Computed values

Task: estimate the DFT (PBE) result for LiBaSb (space group Pnma).
Answer: D_calc 4.76 g/cm³ and cohesive energy E_c 3.02 eV per atom

Q: What does r²SCAN+rVV10 give for barium hexafluorozirconate (space group Cmme)?
A: The D_calc is 4.86 g/cm³, the energy above the lowest-energy combination of other phases is 16 meV per atom and the cohesive energy E_c is 5.90 eV per atom.

Task: estimate the r²SCAN+rVV10 result for LiLuZnAs2 (space group P3m1).
Answer: D_calc 6.86 g/cm³, energy above the lowest-energy combination of other phases 41 meV per atom and cohesive energy E_c 3.81 eV per atom

Q: What does rev-vdW-DF2 give for Hg3TeI2 (space group P1)?
A: The D_calc is 7.59 g/cm³ and the energy above the lowest-energy combination of other phases is 51 meV per atom.

Task: estimate the r2SCAN meta-GGA result for Sr7Fe2O10 (space group R-3m).
Answer: D_calc 4.90 g/cm³, energy above the lowest-energy combination of other phases 98 meV per atom and cohesive energy E_c 5.26 eV per atom

Task: estimate the r2SCAN meta-GGA result for RbCuSe2 (space group P4/mbm).
Answer: D_calc 4.52 g/cm³ and energy above the lowest-energy combination of other phases 36 meV per atom

Q: What does r²SCAN+rVV10 give for LiCaH3 (space group Pm-3m)?
A: The D_calc is 1.78 g/cm³, the energy above the lowest-energy combination of other phases is 30 meV per atom and the cohesive energy E_c is 2.75 eV per atom.

Q: What does DFT (PBE) give for KPbLuF6 (space group Cmc21)?
A: The D_calc is 6.30 g/cm³, the energy above the lowest-energy combination of other phases is 41 meV per atom and the cohesive energy E_c is 4.84 eV per atom.